Simulation summary

Rb₂NbCl₆ (space group Fm3̄m), (111) face, 11.5 Å thick film by r2SCAN+SOC => work function 4.0 eV
Sr2YTaO6 (space group P21/c), (010) surface, 5.9 Å film by DFT-PBEsol => electron affinity χ 1.8 eV
CaPd₃Ti₄O₁₂ (space group Im3̄) by DFT-HSE06 => calculated widest band gap in the vicinity of the Fermi level 2.122 eV, calculated energy gap between occupied and unoccupied states 2.122 eV
Sr₂MgS₃ (space group P3̄m1), (101̄0) face, 3.5 Å thick film by DFT-HSE06 => electron affinity χ 2.6 eV
Ga₇AlN₅P₃ (space group Pm), point defect Va_Ga (q = 0) (site 1 of 7), simulation box of 32 atoms by DFT-PBEsol (remark: doubtful: the moment doesn't fit the electron count, so bands are partly filled on this k-mesh) => net magnetic moment of the simulation cell (spin only) 0.612 μ_B, maximum local spin moment 0.281 μ_B
Co₂AuCu₃Sn₆ (space group P312), (112̄0) face, 7.0 Å thick film by DFT (LDA) => DOS within ~0.2 eV of E_F 0.518 states/eV per atom
HfNbTi3C5 (space group I4mm), (110) surface, 4.4 Å film by HSE12s => DOS within ~0.2 eV of E_F 0.196 states/eV per atom
ordered Hf₀.₇₅Ti₀.₂₅Se₁.₂₅Te₀.₇₅ (space group P3m1), point defect Sb_Se (site 5 of 5), Sb doping level: 20% by DFT (LDA) => DOS within ~0.4 eV of E_F 0.344 states/eV per atom